First-principles data

Experiment gives SiO2 (amorphous) an electron mass of 0.5 m_e (film, tunnelling effective mass, thermally grown thin oxide, Fowler-Nordheim tunnelling). GLLB-SC predicts that hexagonal SiO2 in P6222 (uniaxial strain ∥ [0001]: +1.6%, transverse dimensions constant) has an electron effective mass of 0.56 m0.

DFT (PBEsol) gives tetragonal Au6TaMg in P4/mmm (biaxially strained by +2.4% in the (100) plane, cell otherwise fixed) a DOS near EF (about ±0.2 eV) of 0.637 states/eV per atom, an E(ε) − E(0) of 17.41 meV atom⁻¹ and a mean in-plane stress σ∥ (positive = tensile) of 6.333 GPa.

DFT (PBEsol) gives monoclinic V2ZnO6 in C2 (uniaxial strain ε = -3% along [100]) (remark: doubtful) a lattice parameter c of 6.764 Å.

DFT (LDA) gives trigonal Pb2VTiS8 in P-3m1 a magnetic moment per atom of 0.1 μB/atom.

HSE12 gives SrHfN2O8 in P-3 a computed Eg (direct) of 6.373 eV and a median optical transition energy E_med of 12.10 eV.

r²SCAN+D3(BJ) gives hexagonal N in P63/mmc (P = 1.5 GPa) (remark: doubtful: two programs disagree under rev-vdW-DF2) an orientationally averaged effective hole mass (harmonic average) of 2.572 m0.

PBE0-1/3 predicts that rhombohedral Zn2Be2NaP3 in R3m (R3m ordered phase, 50% dissimilar pairs) has a median optical transition energy E_med of 6.481 eV.

DFT (LDA) predicts that alpha-cristobalite GeO2 in P41212 (-2.4% uniaxial strain along [110], other dimensions held) has an orientationally averaged effective hole mass (harmonic average) of 2.206 m0, an E(ε) − E(0) of 1.079 meV atom⁻¹ and a uniaxial stress σ (positive in tension) of -0.940 GPa.